First-principles data

formula, symmetry, system, theory, remark, result
rhombohedral RbCd4As3, "R-3m, No. 166", hole carriers, r2SCAN with spin–orbit coupling, "The undoped crystal's own electrons and holes change the coefficient by 10 μV/K or more up to 10¹⁹ per cm³ at 300 K, up to 10²⁰ at 600 K and up to 10²⁰ at 900 K, and the second set's often at heavier doping and lower temperature too. Those values, of which some even have their sign reversed, hang on the gap, and on giving electrons and holes the same relaxation time. r2SCAN usually makes a gap too narrow", 300 K Seebeck coefficient when doped to 1e+19 carriers per cubic centimeter 25 μV K⁻¹
InCl3, C2/m, holes, HSE06 with spin–orbit coupling, -, 300 K Seebeck coefficient when doped to 1e+18 carriers per cubic centimeter 754 μV K⁻¹; 300 K Seebeck coefficient when doped to 1e+19 carriers per cubic centimeter 556 μV K⁻¹; 300 K Seebeck coefficient when doped to 1e+20 carriers per cubic centimeter 359 μV K⁻¹; 300 K Seebeck coefficient when doped to 1e+21 carriers per cubic centimeter 174 μV K⁻¹
CaB2O4(I), -, hole carriers, HSE06 with spin–orbit coupling, -, 300 K Seebeck coefficient when doped to 1e+18 carriers per cubic centimeter 666 μV K⁻¹; 300 K Seebeck coefficient when doped to 1e+19 carriers per cubic centimeter 468 μV K⁻¹; 300 K Seebeck coefficient when doped to 1e+20 carriers per cubic centimeter 274 μV K⁻¹; 300 K Seebeck coefficient when doped to 1e+21 carriers per cubic centimeter 109 μV K⁻¹
rhombohedral BiScS3, "R3c, No. 161", hole carriers, HSE06 with spin–orbit coupling, -, 300 K Seebeck coefficient when doped to 1e+18 carriers per cubic centimeter 598 μV K⁻¹; 300 K Seebeck coefficient when doped to 1e+19 carriers per cubic centimeter 400 μV K⁻¹; 300 K Seebeck coefficient when doped to 1e+20 carriers per cubic centimeter 209 μV K⁻¹; 300 K Seebeck coefficient when doped to 1e+21 carriers per cubic centimeter 53 μV K⁻¹
Zn2Al2S5, P21, electrons, HSE06 with spin–orbit coupling, -, 300 K Seebeck coefficient when doped to 1e+21 carriers per cubic centimeter -52 μV K⁻¹
trigonal ZnS, "P3m1, No. 156", n-type conduction, r2SCAN with spin–orbit coupling, -, 300 K Seebeck coefficient when doped to 1e+18 carriers per cubic centimeter -288 μV K⁻¹; 300 K Seebeck coefficient when doped to 1e+19 carriers per cubic centimeter -116 μV K⁻¹; 300 K Seebeck coefficient when doped to 1e+20 carriers per cubic centimeter -30 μV K⁻¹
orthorhombic Ba2YGeS5, "Cmc2_1, No. 36", n-type conduction, r2SCAN with spin–orbit coupling, "The undoped crystal's own electrons and holes change the coefficient by 10 μV/K or more up to 10²¹ per cm³ at 300 K, up to 10²¹ at 600 K and up to 10²¹ at 900 K, and the second set's often at heavier doping and lower temperature too. Those values, of which some even have their sign reversed, hang on the overlap, and on giving electrons and holes the same relaxation time. r2SCAN can close a real gap", 300 K Seebeck coefficient when doped to 1e+18 carriers per cubic centimeter 0 μV K⁻¹; 300 K Seebeck coefficient when doped to 1e+19 carriers per cubic centimeter 0 μV K⁻¹; 300 K Seebeck coefficient when doped to 1e+20 carriers per cubic centimeter 0 μV K⁻¹
orthorhombic Rb2SnAs2, "Ibam, No. 72", hole carriers, HSE06 with spin–orbit coupling, -, 300 K Seebeck coefficient when doped to 1e+18 carriers per cubic centimeter 539 μV K⁻¹; 300 K Seebeck coefficient when doped to 1e+19 carriers per cubic centimeter 343 μV K⁻¹; 300 K Seebeck coefficient when doped to 1e+20 carriers per cubic centimeter 165 μV K⁻¹; 300 K Seebeck coefficient when doped to 1e+21 carriers per cubic centimeter 68 μV K⁻¹
sulvanite Cu3VS4, P-43m, electrons, HSE06 with spin–orbit coupling, -, 300 K Seebeck coefficient when doped to 1e+18 carriers per cubic centimeter -674 μV K⁻¹; 300 K Seebeck coefficient when doped to 1e+19 carriers per cubic centimeter -476 μV K⁻¹; 300 K Seebeck coefficient when doped to 1e+20 carriers per cubic centimeter -282 μV K⁻¹; 300 K Seebeck coefficient when doped to 1e+21 carriers per cubic centimeter -112 μV K⁻¹
alpha-Y2TiO5, -, n-type conduction, r2SCAN with spin–orbit coupling, -, 300 K Seebeck coefficient when doped to 1e+21 carriers per cubic centimeter -79 μV K⁻¹
monoclinic Bi2WO4(TeO3)2, "C2/c, No. 15", n-type conduction, HSE06 with spin–orbit coupling, -, 300 K Seebeck coefficient when doped to 1e+21 carriers per cubic centimeter -37 μV K⁻¹
hexagonal BaTiO3, "P6_3/mmc, No. 194", n-type conduction, HSE06 with spin–orbit coupling, -, 300 K Seebeck coefficient when doped to 1e+20 carriers per cubic centimeter -97 μV K⁻¹
Li3BO3, P21/c, electrons, r2SCAN with spin–orbit coupling, -, 300 K Seebeck coefficient when doped to 1e+21 carriers per cubic centimeter -23 μV K⁻¹
Zn2SiO4, I-42d, holes, HSE06 with spin–orbit coupling, "The holes are so heavy that they may hop rather than move in bands, which the calculation assumes", 300 K Seebeck coefficient when doped to 1e+18 carriers per cubic centimeter 813 μV K⁻¹; 300 K Seebeck coefficient when doped to 1e+19 carriers per cubic centimeter 614 μV K⁻¹; 300 K Seebeck coefficient when doped to 1e+20 carriers per cubic centimeter 416 μV K⁻¹; 300 K Seebeck coefficient when doped to 1e+21 carriers per cubic centimeter 220 μV K⁻¹
trigonal Bi4As2S3, "P-3m1, No. 164", hole carriers, HSE06 with spin–orbit coupling, -, 300 K Seebeck coefficient when doped to 1e+21 carriers per cubic centimeter 55 μV K⁻¹
tetragonal ZrCuSiP, "P4/nmm, No. 129", n-type conduction, r2SCAN with spin–orbit coupling, "The undoped crystal's own electrons and holes change the coefficient by 10 μV/K or more up to 10²¹ per cm³ at 300 K, up to 10²¹ at 600 K and up to 10²¹ at 900 K, and the second set's often at heavier doping and lower temperature too. Those values hang on the overlap, and on giving electrons and holes the same relaxation time. r2SCAN can close a real gap. HSE06 gives these bands no gap", 300 K Seebeck coefficient when doped to 1e+20 carriers per cubic centimeter -6 μV K⁻¹